DFT results

Crystal; Space group; Theory; Magnitude of the valence-band spin splitting [meV]; Spin-splitting coefficient αVB [eV Å]; Spin-splitting energy ΔE (CB) [meV]; Conduction-band spin-splitting coefficient α [eV Å]
IrPSeS3; C2/m; r2SCAN + SOC; 0.00; 0.00; 0.00; 0.00
Zn3(HPO4)(SeO3)2·H2O; P-1; r2SCAN + SOC; 0.00; 0.00; 0.00; 0.00